DFT results

Task: estimate the DFT-r2SCAN result for MnRuNi2Al4 (P4/mmm).
Answer: E_form -0.6 eV per atom

Task: estimate the DFT-PBEsol result for RuPt8 (I4/mmm).
Answer: E_form 0.0 eV per atom

Task: estimate the SevenNet-0 (machine-learned potential) result for hafnium niobium oxide (HfNbO₄) (No. 7).
Answer: E_form -2.9 eV per atom

Task: estimate the DFT-PBEsol result for intermetallic ZrCo₂In (No. 225).
Answer: E_form -0.3 eV per atom

Q: What does TPSS give for titanium thallium indium nitride (Ti₆TlInN₂) (No. 123) (remark: doubtful: it includes the strain energy of another functional's geometry)?
A: The E_form is -0.9 eV per atom.

Q: What does r2SCAN+rVV10 give for Hg₃SnSe₃Te (No. 38) (remark: doubtful: it includes the strain energy of another functional's geometry)?
A: The E_form is -0.2 eV per atom.

Task: estimate the PET-OMat-S (machine-learned potential) result for intermetallic V₄Mo₃Ni (No. 123).
Answer: E_form -0.1 eV per atom

Q: What does DFT-PBEsol give for intermetallic Hf₃VFe₄ (No. 123)?
A: The E_form is -0.3 eV per atom.

Q: What does DFT-r2SCAN give for cesium copper nickel chloride (Cs₂CuNiCl₆) (No. 164)?
A: The E_form is -1.5 eV per atom.

Task: estimate the DFT (LDA) result for SnPbSeTe (No. 160) (remark: doubtful: it includes the strain energy of another functional's geometry).
Answer: E_form -0.4 eV per atom

Q: What does revTPSS give for nickel aluminum selenide (Ni₆AlSe₂) (No. 107) (remark: doubtful: it includes the strain energy of another functional's geometry)?
A: The E_form is -0.3 eV per atom.

Q: What does DFT (LDA) give for intermetallic Sc₅Cu₄Al (No. 123) (remark: doubtful: it includes the strain energy of another functional's geometry)?
A: The E_form is -0.3 eV per atom.